heterobilayer of PtS2 stacked on polar α-In2Se3, 2×2 top layer, 30° interlayer rotation, √3×√3 polar bottom layer strained to fit, its intrinsic dipole pointing away from PtS2 above its sixfold side by optB86b-vdW (remark: not checked against measurements) => top of the PtS2 valence band referred to the vacuum level under the polar layer -5.138 eV